Simulation summary

With B2GP-PLYP-D3(BJ)//ωB97X-D3(BJ), we obtain for dissociative electron capture by gaseous VBr3 to give VBr2⁻ and atomic bromine (remark: not checked against measurements; an electronic state is unsure) an Eth (thermochemical, 0 K) of 1.02 eV. With PBEsol + Boltzmann transport with a constant mean free path, we obtain for LuAuIn (space group P-62m, No. 189) (r2SCAN structure) (remark: the same calculation in r2SCAN missed its lab check; so anisotropic that a polycrystal's value can lie far from the mean) a low-field Hall coefficient R0 for H ∥ a at T = 295 K of 2.67 ×10⁻¹⁰ m³/C, a RH (ordinary, B → 0, B ∥ c, T = 295 K, negative if electron-like) of 47.7 ×10⁻¹⁰ m³/C and a directionally averaged low-field Hall coefficient R0 at T = 295 K of 17.7 ×10⁻¹⁰ m³/C. With transition-state theory on r²SCAN+rVV10, we obtain for the reaction Mo(NtBu)2(NMe2)2 → Mo(NtBu)2(NMe2)* + NMe2* (Mo(NtBu)2(NMe2)2 = bis(tert-butylimido)bis(dimethylamido)molybdenum) at a full inhibitor layer of acetylacetone (enol) (bound by Hacac → C5H7O2* + ½ H2; 3.3 per nm²), less one molecule per cell, on clean Mo(110) (1.54 nm² cell, gas at 10 Pa) (remark: not checked against measurements; a product has no bond to the surface, and might desorb; with estimated vibrations) a base-10 logarithm of the reverse rate coefficient in s⁻¹ at 250 °C of -0.6. Calculations on CH3OH(ads) → CH3O(ads) + H(ads) on Si-terminated PtSi(011) (axes b < a < c) with harmonic transition-state theory on optB88-vdW//rev-vdW-DF2 (remark: the same calculation in rev-vdW-DF2 missed its lab check on barriers) yield a 200 °C forward rate constant, log10(k/s⁻¹) of 10.9, a 300 °C forward rate constant, log10(k/s⁻¹) of 11.2, a 400 °C forward rate constant, log10(k/s⁻¹) of 11.4, a log10 of the backward rate constant in site⁻¹ s⁻¹ at 300 °C and unit coverages of -3.1 and a log10 of the reactive sticking probability at 300 °C of 0.0. Calculations on gaseous RuFCl2⁻ (quintet, anion of: dichlorofluororuthenium) with ωB97X-D3(BJ) yield a zero-point vibrational energy of 0.083 eV. With ωB97M-V//ωB97X-D3(BJ), we obtain for gaseous IrMeCl2 (name: dichloro(methyl)iridium) an anion relaxation energy (E_relaxed − E_neutral geometry) of -0.21 eV. With HSE06, we obtain for S on O's site in ZnInGaO4 (space group R3m) (on the 3a site with 1 Ga + 3 Zn neighbours at a mean 1.98 Å, with the pure elements as reservoirs) (remark: an unsure finite-size correction; not checked against measurements) an E_f(q = +6, EF = E_VBM) of -4.09 eV. With PBEsol ΔSCF on r²SCAN+rVV10 geometries, we obtain for a Ga atom (in C2H6Ga; bonded to 2 C, and to 2 O of the surface) of the adsorbed product of the step O-H* + GaMe3 → O-GaMe2* + CH4 on α-cristobalite SiO2(101) with 4.9 Q³ silanols/nm² (coverage 0.61 per nm²) (remark: not checked against measurements; the product may have lower forms) a Ga 2p3/2 XPS chemical shift vs. Ga bonded to 3 C in gas-phase TMGa of -0.27 eV. With HSE06-D3(BJ) on r²SCAN+rVV10 geometries, we obtain for a parallel bilayer of SnSe2 on HfSe2 in AbC BcA stacking (sites lettered from the bottom, anions in capitals, strained to a common lattice) (remark: not checked against measurements) a dipole potential step (upper vacuum relative to lower vacuum) of -69.0 mV. Calculations on an isolated neutral Ge–Ta atom pair (lowest electronic state found, positive if the Ta end is positive) with scalar-relativistic r²SCAN yield a net electric dipole at a pair distance of 0.35 Å of -1.09 D, a net electric dipole at a pair distance of 0.4 Å of 0.14 D, a net electric dipole at a pair distance of 0.45 Å of 1.10 D, a net electric dipole at a pair distance of 0.5 Å of 2.24 D, a net electric dipole at a pair distance of 0.6 Å of 5.52 D and a net electric dipole at a pair distance of 0.7 Å of 4.90 D. With r²SCAN ΔSCF on HSE06 geometries, we obtain for a C atom (bonded to 1 O at 1.46 Å and 3 Si at 1.88 to 1.90 Å; 1.0 Å into the 4H-SiC from the interface at the C face (000-1) of 4H-SiC) in a stack of Al2O3/4H-SiC(0001) (remark: atoms' shifts narrowly missed their lab check; one small model of the interface) a C 1s core-electron binding energy shift (ΔCEBE), with the 4H-SiC interior average set to zero of 1.70 eV. With G0W0@r²SCAN + r²SCAN relaxation energies, we obtain for interstitial W in ScAl7N8 (space group Cm) (an ordered alloy) (remark: a lower state may be missing; spin-orbit coupling matters here, and is left out; less sure for a partly filled d or f shell; an unsure finite-size correction; the host's gap may be too narrow; not converged with the cell's size; not checked against measurements) a (6+/5+) level relative to the valence band maximum of 0.74 eV. Calculations on CHCCCH* on Si-terminated IrSi(011) (setting with b < a < c) with rev-vdW-DF2 (remark: this method missed its lab check on binding energies) yield a Gibbs free energy change on adsorption (harmonic) at 200 °C and 10 Pa of -1.64 eV, a Gibbs free energy change on adsorption (harmonic) at 300 °C and 10 Pa of -1.35 eV and a Gibbs free energy change on adsorption (harmonic) at 400 °C and 10 Pa of -1.06 eV. Calculations on the reaction Ru(chd)(CO)3 → Ru(chd)(CO)2* + CO* (Ru(chd)(CO)3 = tricarbonyl(1,3-cyclohexadiene)ruthenium) at a full inhibitor layer of acetic acid (bound by AcOH → C2H3O2* + ½ H2; 7.6 per nm²) on clean Ru(0001) (1.57 nm² cell, gas at 10 Pa) with transition-state theory on rev-vdW-DF2//r²SCAN+rVV10 (remark: not checked against measurements; a surface atom is drawn up, over an unknown barrier; from a constrained structure, not a true saddle; the final products' energy is unknown; the inhibitors move aside, over an unknown barrier; the top may be a constrained point on the way into the layer; with estimated vibrations) yield a log10(r_net / s⁻¹) per site at 150 °C, competing reactions neglected of -48.4, a log10(r_net / s⁻¹) per site at 250 °C, competing reactions neglected of -39.9 and a log10(r_net / s⁻¹) per site at 350 °C, competing reactions neglected of -34.1. Calculations on the reaction Si-O + HF → Si-F + H-O of one molecule with one Si-O bond in SiO2 glass with six Si atoms per OH group (represented by Si36O75H6) (at the bond with the lowest transition state found) with r²SCAN on r²SCAN+rVV10 geometries (remark: barely checked against measurements; the glass is a bond-switching model; probably about 0.2 eV too low, to judge by coupled cluster on molecules; the attacked bond doesn't fully break) yield an E_act with respect to the molecule's most favorable state next to the bond of 0.97 eV. Calculations on SiH4⁺(g) dissociating from its rearranged geometry to SiH3⁺(g) and H(g) with ωB97M-V//ωB97X-D3(BJ) (remark: not checked against measurements) yield a dissociation energy D_0 of 1.01 eV. Calculations on the gas-phase DI channel e⁻ + WF2Cl2 → 2e⁻ + WFCl2⁺ + F with B2GP-PLYP-D3(BJ)//ωB97X-D3(BJ) (remark: not checked against measurements; a ground state's spin is unsure) yield an Eth (thermochemical, 0 K) of 13.24 eV. With HSE06 on r²SCAN+rVV10 geometries, we obtain for Al-substituted Ga0.75Sc0.25N in the rocksalt structure (Al cation-site fraction 33.3%) (stress-free, one quasi-random Ga20Al16Sc12N48 cell) (remark: this method missed its lab check) a calculated Eg (counting any defect levels) of 3.31 eV. With HISS, we obtain for an S vacancy near the interface of amorphous Al2O3 on one-layer MoS2 (1.5 Å into the monolayer MoS2 from interface 2, at a site bonded to 3 Mo) (remark: one site in one model; a nearby site is lower; a lower state of another sort isn't counted; a broken-symmetry spin state; the same calculation in HSE06 missed its lab check) a defect effective U parameter centered on charge state 0 of 1.07 eV and a defect effective U parameter centered on charge state -1 of 0.84 eV. Calculations on an O atom (bonded to 2 In and 2 Zn at 1.94 to 2.25 Å) in amorphous indium gallium zinc oxide with an atomic ratio of In:Ga:Zn = 2:1:1 (defect-free, quenched sample 2) with r²SCAN with semicore states (remark: such values missed their lab check; a learned potential made the glass) yield a C_Q(¹⁷O) of -1.04 MHz. Calculations on an isolated pair of neutral B and Os atoms (lowest electronic state found, relative to the separate atoms) with scalar-relativistic CCSD(T) (remark: not checked against measurements) yield an E_int at R = 0.2 Å of 6053.9 eV, an E_int at R = 0.25 Å of 3695.0 eV, an E_int at R = 0.3 Å of 2416.8 eV, an E_int at R = 0.35 Å of 1639.0 eV, an E_int at R = 0.4 Å of 1138.1 eV and an E_int at R = 0.45 Å of 809.5 eV. Calculations on Al randomly substituted for Rh in RhAl (space group Pm-3m, No. 221) (11.8 per 100 lattice sites, or 24% of the Rh sites) with PBEsol (remark: a cell changed shape, which a film might not allow) yield a typical Rh–Rh nearest-neighbor distance of 2.95 Å, a typical nearest-neighbor distance from Rh to Al of 2.53 Å and a typical Al–Al nearest-neighbor distance of 2.66 Å. Calculations on the reaction Rh(cod)* → Rh* + cod* on Rh(111) (cod: 1,5-cyclooctadiene) with r²SCAN+rVV10//rev-vdW-DF2 (remark: this method puts whole depositions too far uphill; the slab's lower magnetic state isn't used) yield a reaction energy with each species adsorbed separately of 0.78 eV. With B2GP-PLYP-D3(BJ)//ωB97X-D3(BJ), we obtain for the electron-induced heterolytic cleavage TeOCl → TeCl⁺ + O⁻ in the gas phase (remark: not checked against measurements) an Eth (thermochemical, 0 K) of 10.98 eV.